Computed values

Within r²SCAN, Nb2CuSn (space group P4/mmm) is found to have an average interband ε₂ between 800 and 2500 nm of 35.
Gd(BF4)3 (space group P63/m) was studied in r²SCAN, where its volume per atom equals 12 A^3/atom.
Within r²SCAN, NH4Ge3O4(BO4) (space group P-1) is found to have a bulk/shear modulus ratio of 2.25, a longitudinal sound velocity v_L of 4.95 km/s, a transverse sound velocity of 2.61 km/s, an average sound speed v_avg of 2.92 km/s, a Debye temperature T_D of 396 K and a κ_min of 1.2 W m-1 K-1.
La2CoCuC (space group P4/mmm) was studied in r²SCAN, where its G equals 38.6 GPa, its modulus of elasticity equals 101 GPa, its Poisson's ratio equals 0.30, its D_calc equals 6.68 g/cm3, its B equals 84.1 GPa and its universal elastic anisotropy index equals 2.6.
LaCe2O4Br (space group P2/m) was studied in r²SCAN+U, where its μ_0M_s equals 0.15 T.
Within r²SCAN, Ta4VFe3 (space group Pmmm) is found to have an EFG V_zz (V) of -2.52 ×10²¹ V/m², a η_Q(V) of 0.21, a size of the V NMR quadrupolar coupling C_Q of 3.17 MHz and a position of the highest-frequency peak in the vanadium NQR spectrum of 0.677 MHz.
Within r²SCAN+rVV10, C20H15BrN2OS (space group P-1) is found to have a mean net atomic charge of C from Bader analysis of 0.12 e, a mean net atomic charge of H from Bader analysis of 0.10 e, a mean net atomic charge of O from Bader analysis of -1.21 e, a mean net atomic charge of N from Bader analysis of -1.30 e, a mean net atomic charge of S from Bader analysis of 0.03 e and a mean net atomic charge of Br from Bader analysis of -0.07 e.
Within r²SCAN, Zr3IrGa3Ge2 (space group P-62m) is found to have a stiffness matrix element C11 of 150 GPa, a stiffness matrix element C12 of 133 GPa, a stiffness matrix element C13 of 117 GPa, a stiffness matrix element C33 of 231 GPa and a stiffness matrix element C44 of 50.1 GPa.
Rb7NaZn2O6 (space group P-1) was studied in r²SCAN, where its effective mass m_n* for electrons 11° away from [101] equals 0.38 m0, its effective mass m_n* for electrons 21° away from [110] equals 0.39 m0 and its effective mass m_n* for electrons 23° away from [1−1−1] equals 0.44 m0.
CsP5 (space group Pmc21) was studied in HSE06, where its theoretical E_gap equals 2.1 eV.
YV6Sn2Ge4 (space group P6/mmm) was studied in r²SCAN, where its Im ε_inter at ħω = 3 eV equals 13 and its Im ε_inter at ħω = 5 eV equals 15.
TlLa2AgS4 (space group Cmcm) was studied in r²SCAN+rVV10, where its density-of-states mass of conduction electrons equals 2.2 m0, its conduction-band effective DOS at 300 K equals 8.3e+19 per cm³, its energy offset of the second conduction band from the first equals 0.00 eV, its m_h equals 0.83 m0, its valence-band density-of-states effective mass equals 0.89 m0 and its effective density of states for holes at T = 300 K equals 2.1e+19 per cm³.
Pu4MoO10 (space group R-3m) was studied in r²SCAN, where its hole eff. mass (ab plane) equals 3.3 m0.
Ti3TaAl2N2 (space group P3m1) was studied in r²SCAN, where its DOS at E_F with SOC equals 0.39 per eV per atom and its cohesive energy including spin-orbit coupling equals 5.94 eV per atom.
Within r²SCAN+rVV10 shifted to the HSE06 gap, LaAsOSe2 (space group P4/nmm) is found to have a zero-frequency electronic refractive index of 6.59, an optical permittivity ε_opt of 43.5, a birefringence Δn at long wavelengths of 4.644, a birefringence at a wavelength of 589 nm of 1.914, an absorption threshold for vertical transitions at α = 1 μm⁻¹ of 0.52 eV and a theoretical onset–gap separation (E_onset − E_gap) of 0.01 eV.
FeNi4Rh4 (space group I4/mmm) was studied in r²SCAN, where its volume per atom equals 12 A^3/atom.